Q: What does PBE give for L12 ZnPt$_{3}$ (Pm$\bar{3}$m, #221)?
A: The near-Fermi-level density of states (DOS, window half-width ≈ 0.2 eV) is 0.847 states/eV per atom, the ⟨v$_{F}$⟩ is 4.500 10⁵ m/s, the shear modulus (VRH average) is 72.65 GPa, the polycrystalline Young's modulus (Hill) is 195.8 GPa, the C$_{11}$ is 276.5 GPa and the C$_{12}$ is 183.6 GPa.

Task: estimate the PBE result for Ta2W3CN4 (P3m1).
Answer: near-Fermi-level density of states (DOS, window half-width ≈ 0.2 eV) 0.417 states/eV per atom